W by LAK → elastic Debye temperature 371.2 K; vs measured: Debye temperature 384 K (from elastic constants)
HfNb₂N₃ (space group P4/mmm, no. 123), pressurized to 4.5 GPa by r²SCAN → change in volume -1.420 %
HfSiO4 (space group F-43m) by mBJ → calculated band gap 7.85 eV; vs measured: HfSiO4 (amorphous): band gap 6.0 eV
ordered SnS₁.₅Se₀.₅ (space group Pm, no. 6) by PBE+D3(BJ) → volume 23.2 Å³/atom
ordered CdTe₀.₇₅Se₀.₂₅ (space group P-43m, no. 215), +3% (111) biaxial strain by PET-OMAD-S (machine-learned potential) → volume 33.8 Å³/atom
ZnN4H8Br2 (space group C2/m) by PET-MAD-S 1.6 (machine-learned potential) → volume 10.5 Å³/atom
Al2AsSb (space group R3m), +1% biaxial strain in the (11-20) plane by r²SCAN+rVV10 → volume 26.3 Å³/atom
TaTiCo₆ (space group P4/mmm, no. 123) by DFT-LDA (remark: doubtful) → energy of formation -0.35 eV/atom
Fe₆GaSn (space group P4/mmm, no. 123), pressurized to 10 GPa by GGA-PBEsol → density of states within about 0.2 eV of the Fermi level 0.571 states/eV per atom, spin polarisation near the Fermi level -58.74 %, largest spin moment on one atom 2.289 μB
Mg2SnSiN4 (space group Aem2) by GGA-PBEsol → density 4.258 g/cm³, mean distance to the nearest neighbour 1.864 Å, lattice constant a 6.682 Å, lattice constant b 6.650 Å, lattice constant c 8.827 Å
WReS₂Se₂ (space group P-6m2, no. 187), +2.25% (0001) biaxial strain by r²SCAN+rVV10 → density of states within about 0.2 eV of the Fermi level 0.609 states/eV per atom, energy relative to the unstrained cell 9.363 meV/atom, mean in-plane stress, positive in tension 2.998 GPa
HfSn₃Se₈ (space group P-4m2, no. 115), pressurized to 4 GPa by PBE+D3(BJ) → change in volume -6.951 %
Cu, -1.5% (110) biaxial strain by GGA-PBE (remark: doubtful) → energy relative to the unstrained cell 3.699 meV/atom
ZrMoN2 (space group R-3m) by GGA-PBE → density of states within about 0.2 eV of the Fermi level 0.550 states/eV per atom
rhombohedral BaTiO₃, +4.5% (0001) biaxial strain by GGA-PBEsol → strain normal to the (0001) plane -1.037 %
Cs2SnBr4Cl2 (space group I4/mmm) by DFT-LDA → energy of formation -1.64 eV/atom
AlInO₃ (space group R3c, no. 161) by DFT-LDA → hole mass (harmonic mean over directions) 2.536 m_e, shear modulus (Hill average) 108.0 GPa, Young's modulus (Hill average) 273.4 GPa, elastic constant C11 400.8 GPa, elastic constant C12 167.2 GPa
Sn₅Ge₇ (space group C2, no. 5), +3% (010) biaxial strain, out-of-plane dimension fixed by GGA-PBEsol → calculated band gap 0.00 eV
Na2PtO2 (space group Immm), +1.2% biaxial strain in the (001) plane by PET-OMAD-S (machine-learned potential) → energy relative to the unstrained cell 2.174 meV/atom, mean in-plane stress, positive in tension 2.128 GPa
NiAs-type CrSb (space group P6₃/mmc, no. 194), spins antiparallel between neighbouring (0001) planes by r²SCAN → net moment 0.00 μB/atom
BaPbNb₂O₆ (space group P4/mmm, no. 123) by GGA-PBE (remark: without LO-TO splitting) → top optical phonon 599 cm-1
Hf₃V₂Se₈Te₂ (space group P3m1, no. 156), uniaxially strained by +1.5% along [1-100] by DFT-LDA → net moment 0.15 μB/atom
fcc Ru by GFN1-xTB (tight binding) → shear modulus (Hill average) 150.7 GPa, Young's modulus (Hill average) 366.2 GPa, elastic constant C11 346.9 GPa, elastic constant C12 147.6 GPa, elastic constant C44 199.0 GPa, Poisson's ratio (Hill average) 0.215; vs measured: Ru (P63/mmc): shear modulus 175 GPa (298 K), Young's modulus 431.49 GPa (polycrystal, 298 K); Ru (hcp, P63/mmc): Poisson's ratio 0.25
CuInGaO₄ (space group Imma, no. 74) by GGA-PBE → density of states within about 0.4 eV of the Fermi level 0.455 states/eV per atom, spin polarisation near the Fermi level -73.94 %, largest spin moment on one atom 0.595 μB
ordered Si₀.₅Sn₀.₅ (space group P3m1, no. 156), -0.5% (0001) biaxial strain by GGA-PBE → calculated smallest direct gap 0.263 eV
GeTi2O6 (space group C2) by GGA-PBEsol → mean distance to the nearest neighbour 1.771 Å, lattice constant b 5.596 Å, mean distance from the Ti site to its 4 nearest neighbours 1.809 Å
Hf2ZrTi2N5 (space group R-3m), -0.75% uniaxial strain along [0001] by MACE-MPA-0 (machine-learned potential) → energy relative to the unstrained cell 0.570 meV/atom, uniaxial stress, positive in tension -2.229 GPa
AuCuO₄Cl₂, atomically thin sheet by r²SCAN → ionization energy 7.13 eV
Cs₂MnGe₃O₉ (space group P6₃/m, no. 176) by PBE+U → largest spin moment on one atom 3.130 μB
Fe₇O₈ (space group R-3m, no. 166) by r²SCAN → net moment 0.30 μB/atom
TeMoO₆ (space group P4/mbm, no. 127) by CHGNet 0.3.0 (machine-learned potential) (remark: without LO-TO splitting) → top optical phonon 1099 cm-1
Ba₂SrTi₃O₉ (space group Cmmm, no. 65), pressurized to 12 GPa by r²SCAN → mean electron mass 0.59 m_e